compound, case, method, remark, result
Ga(iPr)3 adsorbed on α-cristobalite SiO2(101) with 4.9 single silanols per nm², "coverage 0.61 per nm², intact", HSE06-D3//r2SCAN+rVV10, the same calculation in r2SCAN+rVV10 missed its lab check, adsorption energy (negative if bound) -1.09 eV
adsorbed HN(CH3)2 on Mo(321), -, optB88-vdW//rev-vdW-DF2, the same calculation in rev-vdW-DF2 missed its lab check, "adsorption energy (negative if bound) -1.47 eV; formation energy (against CH4(g), NH3(g) and H2(g)) 0.41 eV"
"1,3-dimethylimidazol-2-ylidene adsorbed on amorphous HfO2 with 6.7 OH per nm²", "adsorbed as the whole molecule, 0.84 per square nanometre", rev-vdW-DF2//r2SCAN+rVV10, "not checked against measurements; one small patch, and a learned potential made the glass", adsorption energy (negative if bound) -1.50 eV
AlH2(Me-amd) adsorbed on Ru(0001), "Me-amd: N,N'-dimethylacetamidinate", optB88-vdW//rev-vdW-DF2, "the same calculation in rev-vdW-DF2 missed its lab check; some starts fell apart, so it may be short-lived", "adsorption energy (negative if bound) -3.50 eV; formation energy (against Al(s), CH4(g), NH3(g) and H2(g)) 0.33 eV"
"acetic acid adsorbed on Si(100)-(2×1), with one F on each dimer atom", "coverage 0.85 per nm², intact", ωB97M-V//r2SCAN+rVV10, "not checked against measurements; at best metastable, as a reacted form is lower in r2SCAN+rVV10", adsorption energy (negative if bound) -0.82 eV
"bis(1,4-di-tert-butyl-1,4-diazabutadiene)cobalt adsorbed on hydroxylated α-Al2O3(0001), with 15.3 bridging OH per nm²", "adsorbed as the whole molecule, 0.73 per square nanometre", RPBE-D3//r2SCAN+rVV10, not checked against measurements, adsorption energy (negative if bound) -1.16 eV